## single Cu adatom on In-substituted Mo(110) (In in 1/4 of the top layer)
r2SCAN+rVV10 results
remark: the added element's arrangement is assumed
d_min(adatom–Mo) at the lowest-energy adsorption site: 2.54 Å
Δz from the clean surface's topmost atom, at the most stable binding site: 1.17 Å
q_Bader at the most stable adsorption site: -0.28 e
unsigned Hirshfeld spin moment of the adatom in its ground-state adsorption site: 0.00 μ_B